DFT results

compound & space group & system & method & remark & result \\
\hline
dissociation of adsorbed Al(CH3)3F into adsorbed Al(CH3)3 and an adsorbed F atom on Al-terminated γ-TiAl(110) & - & - & harmonic transition-state theory on rev-vdW-DF2 & this method missed its lab check on barriers; the surface itself rearranges; DFT didn't follow the whole path; further bonds break past the saddle & log10 k_fwd (s⁻¹) at 200 °C 4.0; log10 k_fwd (s⁻¹) at 300 °C 5.4; log10 k_fwd (s⁻¹) at 400 °C 6.3; log10 of the reverse reaction rate per site in s⁻¹ at unit coverages and 300 °C 7.0 \\
O interstitial in amorphous In-Ga-O (In:Ga = 1:5) & - & charge -2, as an oxide ion, with O bonded to Ga at 1.84 Å, Ga at 1.99 Å, Ga at 2.02 Å, Ga at 2.08 Å & r2SCAN meta-GGA & a learned potential made the glass & wavenumber of the highest harmonic normal mode of the defect in a frozen host 666 cm^-1; Bader charge q_Bader of that O -1.34 e \\
bare Rh(111) & - & surface Rh atom (bonded to 9 Rh, and to C of the adsorbate; 0.1 Å above the adsorbate-free surface's top heavy atom; one of 2 alike) beside reacted CH2 (split into CH (on Rh) and H (on Rh)), coverage 1.01 per nm² & RPBE ΔSCF on r2SCAN+rVV10 geometries & other products may be lower & Rh 3d5/2 binding energy (referenced to the Fermi level, calibrated to one measured line) 307.10 eV; XPS chemical shift of Rh 3d5/2 from the substrate component -0.12 eV \\
the reaction Co(Me-amd)* → Co* + Me-amd* on Al/Co-terminated CoAl(110) & - & Me-amd: N,N'-dimethylacetamidinate & RPBE//rev-vdW-DF2 & this method puts whole depositions too far uphill; may include the slab's own magnetism; the program warned about an electronic state & ΔrE for separately adsorbed species -0.38 eV \\
Br/Cu(111) with 1.5 Br atoms nm⁻² adsorbed on the originally clean surface & - & 0.66 nm² surface cell & r2SCAN+rVV10 & from a provisional projection & baseline mean ICOHP per surviving Cu–Cu back bond, prior to modification, surface Cu that goes on to bond 1 added Br -0.86 eV; mean ICOHP of remaining copper–copper back bonds after the modification at surface Cu attached to 1 added Br -0.80 eV \\
non-crystalline Ta45Si30N25 & - & quenched from the melt & LDA on PBEsol geometries & a learned potential made the glass & g(EF) 0.40 states/(eV atom) \\
amorphous InGaZnO4 of low density (4.75 g/cm³) & - & Zn atom (bonded to 4 O; 2.89 Å from the defect) at interstitial H (charge +1; as a hydroxyl; nearest metals In at 2.5 Å, In at 2.6 Å, In at 2.7 Å, Zn at 2.9 Å and Ga at 3.2 Å) & r2SCAN meta-GGA & such values missed their lab check; a learned potential made the glass & ⁶⁷Zn NQCC (C_Q) 33.5 MHz; ηQ 0.39 \\
SnI4 on α-cristobalite SiO2(101) with 4.9 single silanols per nm² & - & 0.61 intact molecules per nm² & r2SCAN+rVV10 & - & sum of the net atomic Bader charges over the adsorbate 0.09 e; shift in the local vacuum level above the surface upon adsorption -0.22 eV \\
amorphous In-Ga-Zn oxide (In:Ga:Zn = 1:4:1) & - & O atom (bonded to 2 In and 2 Ga; 2.49 Å from the defect) at an O vacancy holding one H (charge -1; as H on metal; the missing O was bonded to 1 In and 2 Ga; nearest metals Ga at 1.4 Å, In at 1.9 Å, Ga at 2.1 Å, In at 3.4 Å and Ga at 3.5 Å) & r2SCAN meta-GGA & not checked against measurements; a learned potential made the glass; metals trap two of the electrons, and in HSE06 such forms are almost never as stable as charge +1; without the cell's charged background, about 0.2 eV higher per unit of positive charge; with the core hole its sign may differ & initial-state contribution to the O 1s binding energy shift from the average over O atoms in the defect-free film -0.22 eV; change in the atom's initial-state O 1s binding energy on introducing the defect -0.09 eV \\
bimolecular gas-phase addition step SiH4 + VOCl3 → VH(SiH3O)Cl3 & - & - & ωB97X-D3(BJ) & - & Si–H distance in the product (broken bond) 4.01 Å; Mayer bond order of the broken Si-H bond in the product 0.00; new V–H bond length in the product 1.54 Å; Mayer bond order of the new V-H bond in the product 0.87; new Si–O bond length in the product 1.68 Å; Mayer bond order of the new Si-O bond in the product 0.91 \\
non-crystalline Mo80C20 & - & prepared by melt quenching, static atoms & LDA + Kubo-Greenwood on PBEsol geometries & the same calculation in r2SCAN missed its lab check on glasses; a learned potential made the glass & residual resistivity 116 μΩ·cm \\
bare W(110) & - & (cyclopentadienyl)tris(dimethylamido)zirconium adsorbed on a full inhibitor layer of aniline (bound by aniline → C6H6N* + ½ H2; 2.0 per nm²), 1.48 nm² cell, gas at 10 Pa & transition-state theory on r2SCAN+rVV10 & not checked against measurements; its electronic state is in doubt; with estimated vibrations & lg θeq for molecular adsorption at 250 °C, with no reactions considered -5.2 \\
hydrolysis of the Ge–Si bond in the SiGe cluster model GeH(GeH3)2-SiH3 by H2O in aqueous solution & - & microsolvated by 3 additional waters, in pure water, direct adduct-free channel, not the lowest channel located & ωB97M-V/C-PCM//B3LYP-D4 & this method missed its lab check; ωB97M-V's barriers for Ge and SiGe are far above those from measured etch rates & free energy of activation ΔG_act (25 °C, max. rise from reactants or any prior minimum) 220.3 kJ/mol \\
Tb-doped polar orthorhombic ZrO2 (Pca2₁) with Tb on 6.25% of cation sites and charge-compensating vacancies on 1.56% of O sites & - & mechanically free, single Zr30Tb2O63 SQS, monodomain, long axis as 1, polarization as 3, sign of P taken from the fluorite reference & HSE06 hybrid DFT & not checked against measurements & piezoelectric tensor component e33 -0.89 C/m2; piezoelectric tensor component e31 -1.15 C/m2; piezoelectric tensor component e32 -1.48 C/m2; piezoelectric tensor component e15 -0.11 C/m2; piezoelectric tensor component e24 0.75 C/m2 \\
gas-phase dissociative electron attachment e⁻ + Zr(SiMe3)Cl3 → Zr(SiMe3)Cl2⁻ + Cl & - & - & B2GP-PLYP-D3(BJ)//ωB97X-D3(BJ) & not checked against measurements & thermodynamic threshold (T = 0 K) 3.84 eV \\
dissociation of PH2Br into PH2 and Br in the gas phase & - & - & r2SCAN-D4//ωB97X-D3(BJ) & not checked against measurements & energy required to break the bond at T = 0 K 2.69 eV \\
initially clean monoclinic HfO2(-111) with 0.8 O per nm² each replaced by 2 Br & - & 1.31 nm² surface cell & rev-vdW-DF2//r2SCAN+rVV10 & - & E_vac(modified) − E_vac(unmodified), each relative to the potential deep in the slab 0.37 eV \\
substrate-free ZrO2 film with a thickness of 6 cation layers, cut parallel to the (001) plane of the polar Pca21 crystal & - & polar c direction, ε∥ = -1.5% (biaxial), both faces bare, their signs taken from the polarization as cut & one-shot HSE06 on r2SCAN+rVV10 orbitals and geometries & not checked against measurements & energy of the equally strained parent crystal relative to the unstrained bulk monoclinic (P21/c) phase 80.7 meV per cation \\
elementary step WCl6(ads) + H(ads) → WCl5(ads) + HCl(ads) on tetragonal WSi2(112) with Si termination & - & - & RPBE//rev-vdW-DF2 & this method puts whole depositions too far uphill & ΔrE for separately adsorbed species 0.74 eV \\
vertical heterostructure of one HfS2 monolayer on one polar α-In2Se3-type Ga2S3 monolayer & - & 1×1 on 1×1 supercell, polar layer strained to match, polarization pointing away from HfS2, which sits on the sixfold-coordinated side & optB86b-vdW & not checked against measurements & VBM energy with the top-side vacuum level set to zero -6.488 eV; CB edge position vs. top vacuum level -5.359 eV \\
bare Ru(0001) vs. methylated amorphous SiO2 standing in for SiOCH, σ(Si-CH3) = 2.8 nm⁻², σ(OH) = 1.4 nm⁻² & - & initial uptake of tricarbonyl(2,3-dimethylbutadiene)ruthenium after the inhibitor acetylacetone (enol) (100 Pa; a full layer wherever it stays), 10 Pa precursor partial pressure & transition-state theory on rev-vdW-DF2//r2SCAN+rVV10 (no better than guessing on published processes) & this method missed its lab check on sticking probabilities; first steps on ideal surfaces, not a film's selectivity; one patch of a glass that a learned potential made; the limits are for a further step that takes 1 s or no time; the slab may have a lower form; this approach missed its lab check on selectivity; uptake on Ru(0001) may be too high; uptake on SiOCH may be too low & lower bound on log10 of the ratio of uptake rates, Ru(0001) to SiOCH, at 250 °C -5.6; lower bound on log10 of the ratio of uptake rates, Ru(0001) to SiOCH, at 350 °C -4.7; upper limit of log10 of the uptake rate on Ru(0001) over that on SiOCH at 250 °C -3.2; upper limit of log10 of the uptake rate on Ru(0001) over that on SiOCH at 350 °C -2.3 \\
N5Ta3 & #63 & Al_{i} center, atoms exchanged with reservoirs of the pure elements & rev-vdW-DF2 with HSE06 band edges & a lower state may be missing; not checked against measurements & midgap formation energy -1.66 eV; energetically most favorable charge state, Fermi level halfway between VBM and CBM 3 e \\
Cl/Ag(111) with 3.5 Cl atoms nm⁻² adsorbed on the originally clean surface & - & removal of one surface atom as Ag(g), 0.86 nm² surface cell & r2SCAN+rVV10 & not checked against measurements; an upper bound & ΔE_removal at the most favorable site found, with any ligands drawn from the surface 3.54 eV \\
tetragonal (P42/nmc) HfO2 co-doped with 6.25 at.% Al and 6.25 at.% Ta (cation basis) & - & epitaxially strained to the (001) plane of the polar phase at -2% biaxial strain, in its own lowest-energy orientation, single Hf28Al2Ta2O64 SQS & DFT-LDA & the same calculation in r2SCAN+rVV10 missed its lab check; the tetragonal cell is distorted, and is tetragonal only on average & mean strain-clamped static permittivity, electronic plus ionic 24.6; static relative permittivity perpendicular to the film (constant strain, fourfold axis normal to the film) 18.0; lowest principal static κ at fixed strain 17.8; intermediate principal value of the clamped static dielectric tensor 26.1; maximum principal static dielectric constant, strain-clamped 29.9 \\